LaIr3Ga2 (P6/mmm), (20-21) surface | DFT (r2SCAN) | surface formation energy: 1.7 J/m²
(0001)-oriented Na2ZrN2 surface (P-3m1, #164) | r2SCAN+rVV10 | surface formation energy: 0.2 J/m²
(110)-oriented Ta2Si surface (I4/mcm, #140) | r2SCAN+rVV10 | surface formation energy: 3.4 J/m²
(111)-oriented PtHg2 surface (P4/mmm, #123) | DFT (PBE) | surface formation energy: 0.6 J/m²
InGeSbO6 (P312), (0001) surface | r2SCAN+rVV10 | surface formation energy: 1.6 J/m²
(2-1-12)-oriented Ta6CN2 surface (P-31m, #162) | DFT (r2SCAN) | surface formation energy: 3.1 J/m²
(20-21)-oriented YAgGe surface (P-62m, #189) | DFT (PBE) | surface formation energy: 1.1 J/m²
(100)-oriented Y2HgS4 surface (Fd-3m, #227), another cut of the same face | r2SCAN+rVV10 (remark: may be polar) | surface formation energy: 0.8 J/m²
(112)-oriented BaPd2As2 surface (I4/mmm, #139) | DFT (r2SCAN) | surface formation energy: 0.8 J/m²
(110)-oriented La3Ac surface (Pm-3m, #221) | DFT (PBE) | surface formation energy: 0.7 J/m²
(001)-oriented PdPt4SnP surface (P4/mmm, #123), another cut of the same face | DFT (r2SCAN) | surface formation energy: 1.4 J/m²
(10-10)-oriented La3Mg3Ni2Au surface (P-6, #174), NSP calculation | DFT (r2SCAN) | surface formation energy: 0.9 J/m²
HfS2 (P63/mmc), (0001) surface | r2SCAN+rVV10 | surface formation energy: 0.1 J/m²
(111)-oriented LuYHg2 surface (Fm-3m, #225) | DFT (r2SCAN) | surface formation energy: 1.2 J/m²
(101)-oriented CaOsSi3 surface (I4mm, #107) | DFT (r2SCAN) | surface formation energy: 1.2 J/m²
Cs2SnBrF5 (I4mm), (112) surface | r2SCAN+rVV10 | surface formation energy: 0.2 J/m²
(0001)-oriented Cs2Ba5Au10Sn2 surface (R-3m, #166) | DFT (PBE) | surface formation energy: 0.0 J/m²
CsYNi4As4 (P4/mmm), (001) surface, no spin | DFT (r2SCAN) | surface formation energy: 0.3 J/m²
beta-V2N (P-31m), (10-10) surface | DFT (r2SCAN) | surface formation energy: 3.0 J/m²
(102)-oriented Ac2PoO2 surface (I4/mmm, #139) | r2SCAN+rVV10 | surface formation energy: 0.9 J/m²
(001)-oriented AgPb2Se6 surface (I4/mcm, #140) | r2SCAN+rVV10 | surface formation energy: 0.4 J/m²
(10-10)-oriented wurtzite AlP surface (P6_3mc, #186) | r2SCAN+rVV10 | surface formation energy: 1.0 J/m²
NaHf4Tc3Pd2 (P4/mmm), (001) surface, another cut | DFT (r2SCAN) | surface formation energy: 0.7 J/m²
CsTi3S6 (P-31m), (0001) surface, another cut | DFT (PBE) | surface formation energy: 0.3 J/m²
ScZrTe4 (P2/m), (001) surface | DFT (PBE) | surface formation energy: 0.0 J/m²
HfTiN2 (R-3m), (10-14) surface | DFT (r2SCAN) | surface formation energy: 1.6 J/m²
(101)-oriented Mg2Au surface (Pnma, #62) | DFT (r2SCAN) | surface formation energy: 0.9 J/m²
(01-2)-oriented Na3TaBr2F6 surface (P-1, #2) | r2SCAN+rVV10 (remark: perhaps lowered by a distortion) | surface formation energy: 0.2 J/m²
barylite-1O (BaBe2Si2O7), (010) slab | DFT (r2SCAN) | surface formation energy: 0.9 J/m²
(001)-oriented CsSiHSe surface (C2/m, #12) | r2SCAN+rVV10 | surface formation energy: 0.3 J/m²
(001)-oriented LaYTe3 surface (Pnma, #62) | r2SCAN+rVV10 | surface formation energy: 0.8 J/m²
(01-15)-oriented Th3N4 surface (R-3m, #166) | r2SCAN+rVV10 | surface formation energy: 1.2 J/m²